SnRu6Zr5 (Immm) was studied in DFT-r2SCAN, where its Im ε_inter at ħω = 0.5 eV equals 28, its Im ε_inter at ħω = 0.75 eV equals 29, its Im ε_inter at ħω = 1 eV equals 33, its Im ε_inter at ħω = 1.25 eV equals 31, its Im ε_inter at ħω = 1.5 eV equals 30 and its Im ε_inter at ħω = 2 eV equals 23. Within DFT-r2SCAN, Ti6PdGe (Pm-3) is found to have a net spin moment of 0.07 Bohr magnetons per atom. Within DFT-r2SCAN, BiMgMnO6 (P-1) is found to have an average volume of bismuth atoms by Bader partitioning of 12.9 Å^3, an average volume of magnesium atoms by Bader partitioning of 4.9 Å^3, an average volume of manganese atoms by Bader partitioning of 6.5 Å^3 and an average volume of oxygen atoms by Bader partitioning of 12.8 Å^3. CrInFeF6 (C2) was studied in r²SCAN+U shifted to the HSE06 gap, where its refractive index in the long-wavelength limit equals 1.65, its electronic contribution to the dielectric constant equals 2.72, its real refractive index (589 nm) equals 1.69, its birefringence in the long-wavelength limit equals 0.016, its Δn at 589 nm equals 0.019 and its Abbe coefficient equals 22. PdRb2Cl2F4 (I4/mmm) was studied in DFT-r2SCAN, where its absolute value of the nuclear quadrupole coupling constant of chlorine equals 52.5 MHz, its highest zero-field quadrupole resonance frequency of the Cl nuclei equals 26.3 MHz, its main component Vzz of the EFG tensor at F equals 21.0 ×10²¹ V/m² and its asymmetry parameter of the electric field gradient at F equals 0.08. InYNa2O4 (P2/m) was studied in DFT-r2SCAN, where its electron band mass equals 0.35 m₀. Within r²SCAN+U, PdNiBi2O6 (P21/c) is found to have an average volume of bismuth atoms by Bader partitioning of 16.7 Å^3, an average volume of nickel atoms by Bader partitioning of 8.8 Å^3, an average volume of palladium atoms by Bader partitioning of 10.8 Å^3 and an average volume of oxygen atoms by Bader partitioning of 11.6 Å^3. DySrF5 (C2/c) was studied in DFT-r2SCAN, where its b-axis electron effective mass equals 0.75 m₀, its effective electron mass along a* equals 0.77 m₀ and its me*[001] equals 1.0 m₀. Zr2C (dizirconium carbide) (P-3m1) was studied in DFT-r2SCAN, where its L* value equals 70, its a* value equals 7, its b* equals 7 and its C* equals 10. Within r²SCAN+rVV10, Li2TeCl6 (P-31m) is found to have a volume per atom of 23.0 Å3/atom. Within DFT-r2SCAN, SnHfO4 (I-4m2) is found to have an E_form of -2.76 eV atom⁻¹. Sc5GeS5 (C2/m) was studied in DFT-r2SCAN, where its ρλ product along the least favorable axis equals 38.2 ×10⁻¹⁶ Ω m². Within DFT-r2SCAN, the 119Sn Mössbauer spectrum of SnAgY2 (P21/m) is found to have a tin isomer shift referenced to SnO2 or CaSnO3 of 1.77 mm/s, an electric quadrupole splitting at the tin nucleus of 0.10 mm/s, a main component Vzz of the EFG tensor at Sn of -1.15 ×10²¹ V/m² and an asymmetry parameter of the electric field gradient at Sn of 0.42. Sc5GeS4 (I4/m) was studied in DFT-r2SCAN, where its main component Vzz of the EFG tensor at Ge equals 1.48 ×10²¹ V/m², its asymmetry parameter of the electric field gradient at Ge equals 0.00, its absolute value of the nuclear quadrupole coupling constant of germanium equals 7.03 MHz, its highest zero-field quadrupole resonance frequency of the Ge nuclei equals 1.17 MHz, its main component Vzz of the EFG tensor at S equals 0.42 ×10²¹ V/m² and its asymmetry parameter of the electric field gradient at S equals 0.83. Within r²SCAN+rVV10, C12H28BrN (I-4) is found to have a hole effective mass along the c axis of 12 m₀. Within DFT-r2SCAN, Rh3NiMn (Pnma) is found to have an average Bader charge of Mn of 0.88 e, an average Bader charge of Ni of 0.13 e and an average Bader charge of Rh of -0.34 e. BiGa2BO6 (C2/c) was studied in DFT-r2SCAN, where its dNN(B–O) equals 1.45 Å, its dNN(Ga–O) equals 1.82 Å and its dNN(Bi–O) equals 2.32 Å. Within DFT-r2SCAN, CaMgO2 (calcium magnesium oxide) (Pnma) is found to have a shear modulus G of 77.3 GPa, an elastic modulus of 193 GPa, a Poisson's ratio of 0.25, a theoretical density of 3.40 g/cc, a bulk modulus B of 127 GPa and a universal anisotropy index (5G_V/GR + KV/KR − 6) of 0.49. AlZn3Ag4Ba2 (P-4m2) was studied in DFT-r2SCAN, where its shear modulus G equals 10.7 GPa, its elastic modulus equals 30.0 GPa, its Poisson's ratio equals 0.40, its theoretical density equals 6.61 g/cc, its bulk modulus B equals 52.0 GPa and its universal anisotropy index (5G_V/GR + KV/KR − 6) equals 8.5. AuCa2Sb (Amm2) was studied in r²SCAN+rVV10, where its average Bader charge of Ca equals 1.41 e, its average Bader charge of Au equals -1.35 e and its average Bader charge of Sb equals -1.47 e. FeH10P4O16 (P-1) was studied in r²SCAN+U+rVV10, where its magnetisation μ0M equals 0.16 T. Within r²SCAN+rVV10, Y6Ge2PTe3 (C2/m) is found to have a number of electrons in occupied 4d states per Y atom of 2.0, a number of electrons in occupied 4s states per Ge atom of 1.4, a centre of gravity of the occupied Ge 4s states with respect to the Fermi energy of -8.23 eV, a number of electrons in occupied 4p states per Ge atom of 3.3, a centre of gravity of the occupied Ge 4p states with respect to the Fermi energy of -1.77 eV and a number of electrons in occupied 3p states per P atom of 4.0. Within r²SCAN+rVV10 shifted to the HSE06 gap, Ba4Sb4Se11 (Pnnm) is found to have a calculated onset–gap separation (E_onset − E_gap) of 0.03 eV, an E_onset (direct absorption, α = 10/μm) of 1.85 eV, a direct absorption coefficient at 589 nm of 17 per μm and an ideal solar cell efficiency η (thickness L = 0.5 μm, direct absorption) of 28.1 %. C11H24BrNO2 (P-1) was studied in r²SCAN+rVV10, where its volume per atom equals 8.4 Å3/atom.